Calculated properties

| Crystal | Symmetry | Theory | Ratio of absorption cross-section to particle volume for a small sphere suspended in water at wavelengths of 400 to 700 nm [μm²/μm³] | Ratio of absorption cross-section to particle volume for a small sphere suspended in water at wavelengths of 700 to 1350 nm [μm²/μm³] |
|---|---|---|---|---|
| MgSb3 | Pmm2 | r2SCAN+rVV10 | 15 | 3.8 |
| Mg14GaSn | P4/mmm | DFT (r2SCAN) | 6.7 | 1.6 |